- BeSiP2 (Pmc2_1), temperature: 300: DFT (r2SCAN) lattice thermal conductivity along c at 300 K by the Boltzmann equation in r2SCAN 97.81 W/(m K)
- WB6O12 (R-3), temperature: 300: DFT (r2SCAN) lattice thermal conductivity along c at 300 K by the Boltzmann equation in r2SCAN 3.02 W/(m K)